DFT results

bcc Ag
functional: DFT-LDA
density of electronic states g(E) within roughly 0.2 eV on either side of the Fermi level: 0.270 states/eV per atom
average Fermi velocity: 13.99 10⁵ m/s

TaCo4Au in F-43m
functional: PBEsol+SOC
density of electronic states g(E) within roughly 0.2 eV on either side of the Fermi level: 1.474 states/eV per atom
maximum atom-resolved spin moment: 0.783 μB
maximum absolute local orbital moment: 0.055 μB

Cu2InGa4 in C2/m, +1.5% biaxial strain in the (100) plane
functional: vdW-DF-cx
density of electronic states g(E) within roughly 0.2 eV on either side of the Fermi level: 0.326 states/eV per atom

NbPt₂SSe₅ in P3m1, under 1 GPa pressure
functional: MS1
density of electronic states g(E) within roughly 0.2 eV on either side of the Fermi level: 0.274 states/eV per atom